Calculations on an O vacancy with 2 N in place of 2 O beside it near the interface of orthorhombic HfO2(100) on amorphous SiO2 (0.3 Å into the orthorhombic HfO2 from interface 1) with HSE06 (remark: one site in one model) yield a net spin moment (charge state -2) of 0.00 μB.